Computed values

Crystal  Space group  Case  Method  Remark  Result
TiGeTe6  C2/m  p-type carriers  r2SCAN + SOC  The undoped crystal's own electrons and holes change the coefficient by 10 μV/K or more up to 10¹⁹ per cm³ at 600 K and up to 10²⁰ at 900 K, and the second set's often at heavier doping and lower temperature too. Those values, of which some even have their sign reversed, hang on the gap, and on giving electrons and holes the same relaxation time. r2SCAN usually makes a gap too narrow. HSE06 gives these bands a gap of 0.48 eV  Seebeck coefficient (1e+18 cm⁻³ doping, 300 K) 521 μV/K; Seebeck coefficient (1e+19 cm⁻³ doping, 300 K) 328 μV/K; Seebeck coefficient (1e+20 cm⁻³ doping, 300 K) 143 μV/K; Seebeck coefficient (1e+21 cm⁻³ doping, 300 K) 7 μV/K
ZrOsSi  Pnma  p-type carriers  r2SCAN + SOC  The undoped crystal's own electrons and holes change the coefficient by 10 μV/K or more up to 10²⁰ per cm³ at 300 K, up to 10²¹ at 600 K and up to 10²¹ at 900 K, and the second set's often at heavier doping and lower temperature too. Those values, of which some even have their sign reversed, hang on the overlap, and on giving electrons and holes the same relaxation time. HSE06 gives these bands a gap of 0.02 eV  Seebeck coefficient (1e+18 cm⁻³ doping, 300 K) 2 μV/K; Seebeck coefficient (1e+19 cm⁻³ doping, 300 K) 3 μV/K; Seebeck coefficient (1e+20 cm⁻³ doping, 300 K) 19 μV/K; Seebeck coefficient (1e+21 cm⁻³ doping, 300 K) 59 μV/K
Na2PtO2  Immm  p-type carriers  HSE06 + SOC  -  Seebeck coefficient (1e+18 cm⁻³ doping, 300 K) 777 μV/K; Seebeck coefficient (1e+19 cm⁻³ doping, 300 K) 579 μV/K; Seebeck coefficient (1e+20 cm⁻³ doping, 300 K) 381 μV/K; Seebeck coefficient (1e+21 cm⁻³ doping, 300 K) 189 μV/K
YTeO3(NO3)  Cmce  p-type carriers  r2SCAN + SOC  -  Seebeck coefficient (1e+18 cm⁻³ doping, 300 K) 647 μV/K; Seebeck coefficient (1e+19 cm⁻³ doping, 300 K) 448 μV/K; Seebeck coefficient (1e+20 cm⁻³ doping, 300 K) 253 μV/K; Seebeck coefficient (1e+21 cm⁻³ doping, 300 K) 79 μV/K
Cs3Ta(O2)4 (cesium tetraperoxotantalate)  I-42m  p-type carriers  r2SCAN + SOC  The holes are so heavy that they may hop rather than move in bands, which the calculation assumes  Seebeck coefficient (1e+18 cm⁻³ doping, 300 K) 762 μV/K; Seebeck coefficient (1e+19 cm⁻³ doping, 300 K) 564 μV/K; Seebeck coefficient (1e+20 cm⁻³ doping, 300 K) 366 μV/K; Seebeck coefficient (1e+21 cm⁻³ doping, 300 K) 170 μV/K
CaPd(BO3)2  R-3  holes  r2SCAN + SOC  -  Seebeck coefficient (1e+18 cm⁻³ doping, 300 K) 757 μV/K; Seebeck coefficient (1e+19 cm⁻³ doping, 300 K) 559 μV/K; Seebeck coefficient (1e+20 cm⁻³ doping, 300 K) 362 μV/K; Seebeck coefficient (1e+21 cm⁻³ doping, 300 K) 170 μV/K
β-cryolite (sodium hexafluoroaluminate)  Immm  negative charge carriers (e⁻)  r2SCAN + SOC  -  Seebeck coefficient (1e+18 cm⁻³ doping, 300 K) -426 μV/K; Seebeck coefficient (1e+19 cm⁻³ doping, 300 K) -233 μV/K; Seebeck coefficient (1e+20 cm⁻³ doping, 300 K) -79 μV/K
Na2ZnGe2S6  Cc  negative charge carriers (e⁻)  HSE06 + SOC  -  Seebeck coefficient (1e+18 cm⁻³ doping, 300 K) -519 μV/K; Seebeck coefficient (1e+19 cm⁻³ doping, 300 K) -322 μV/K; Seebeck coefficient (1e+20 cm⁻³ doping, 300 K) -143 μV/K; Seebeck coefficient (1e+21 cm⁻³ doping, 300 K) -20 μV/K
BaBi2O5  Cmcm  negative charge carriers (e⁻)  HSE06 + SOC  -  Seebeck coefficient (1e+18 cm⁻³ doping, 300 K) -13 μV/K; Seebeck coefficient (1e+19 cm⁻³ doping, 300 K) -44 μV/K; Seebeck coefficient (1e+20 cm⁻³ doping, 300 K) -75 μV/K; Seebeck coefficient (1e+21 cm⁻³ doping, 300 K) -15 μV/K
CsHS2O6F2  C2/c  p-type carriers  r2SCAN + SOC  The holes are so heavy that they may hop rather than move in bands, which the calculation assumes  Seebeck coefficient (1e+18 cm⁻³ doping, 300 K) 751 μV/K; Seebeck coefficient (1e+19 cm⁻³ doping, 300 K) 553 μV/K; Seebeck coefficient (1e+20 cm⁻³ doping, 300 K) 354 μV/K; Seebeck coefficient (1e+21 cm⁻³ doping, 300 K) 152 μV/K
Ba2NBr  R-3m  negative charge carriers (e⁻)  r2SCAN + SOC  The undoped crystal's own electrons and holes change the coefficient by 10 μV/K or more up to 10¹⁸ per cm³ at 900 K, and the second set's often at heavier doping and lower temperature too. Those values hang on the gap, and on giving electrons and holes the same relaxation time. r2SCAN usually makes a gap too narrow. HSE06 gives these bands a gap of 1.90 eV  Seebeck coefficient (1e+18 cm⁻³ doping, 300 K) -532 μV/K; Seebeck coefficient (1e+19 cm⁻³ doping, 300 K) -335 μV/K; Seebeck coefficient (1e+20 cm⁻³ doping, 300 K) -153 μV/K; Seebeck coefficient (1e+21 cm⁻³ doping, 300 K) -42 μV/K
CaGa2TeO6  C2/c  electrons  r2SCAN + SOC  -  Seebeck coefficient (1e+18 cm⁻³ doping, 300 K) -645 μV/K; Seebeck coefficient (1e+19 cm⁻³ doping, 300 K) -447 μV/K; Seebeck coefficient (1e+20 cm⁻³ doping, 300 K) -252 μV/K; Seebeck coefficient (1e+21 cm⁻³ doping, 300 K) -69 μV/K